{"compound": "one H2 molecule on free-standing monolayer h-BN with a divacancy", "system": "noncovalently adsorbed", "method": "r2SCAN+rVV10", "remark": "the molecule can also react with the sheet", "H-H bond length in the molecule [Å]": 0.745, "largest displacement of an atom of the sheet [Å]": 0.03, "net spin moment [μB]": 0.00}